DFT results

Q: What does LAK on r²SCAN geometries give for an O atom (bonded to 3 In; 3.06 Å from the defect) at an O vacancy holding one H (charge +1; as H on metal; the missing O was bonded to 2 In and 1 Zn; nearest metals In at 1.9 Å, In at 2.0 Å, In at 3.2 Å, Zn at 3.4 Å and In at 3.4 Å) in low-density amorphous InGaZnO4 (5.53 g/cm³) (remark: such values missed their lab check; a learned potential made the glass; includes a lasting rearrangement of the glass)?
A: The ¹⁷O QCC (C_Q) is 4.22 MHz.